{"compound": "orthorhombic Fe₂CO₂F₆", "space_group": "Ima2", "method": "r²SCAN+rVV10", "total magnetic moment per atom [μB/atom]": 0.00}
{"compound": "monoclinic Ru₂O₅", "space_group": "C2/c", "method": "r²SCAN, harmonic", "lowest zone-centre optical mode frequency calculated with r2SCAN (negative if imaginary) [cm-1]": 125, "max. phonon frequency at q = 0 (r2SCAN, without NAC) [cm-1]": 760, "ω_min at cell-doubling q-points (r2SCAN, negative if imaginary) [cm-1]": 65, "wavenumber of the largest imaginary mode at the r²SCAN level (written as negative, 0 if absent) [cm-1]": 0, "highest phonon frequency calculated with r2SCAN [cm-1]": 768, "⟨ω_ph⟩ (r2SCAN) [cm-1]": 401}
{"compound": "tetragonal Ni₄Cr₃V₉", "space_group": "P-42m", "system": "double counting: fixed, bands: pbesol, kelvin: 600", "method": "PBEsol+DMFT at 600 K with a fixed double counting, paramagnetic", "charge gap of the paramagnetic DMFT solution [eV]": 0.0, "m*/m_DFT from DMFT": 1.43, "DMFT electronic specific heat coefficient per formula unit [mJ/(mol K²)]": 111.5, "DMFT long-time local moment along one axis in the paramagnetic state, maximum over sites [μ_B]": 0.73, "largest DMFT instantaneous local moment m_inst along the spin quantisation axis [μ_B]": 2.11}
{"compound": "orthorhombic CrInO₄", "space_group": "Cmcm", "method": "r²SCAN+U", "G-modulus [GPa]": 41, "tensile modulus [GPa]": 105}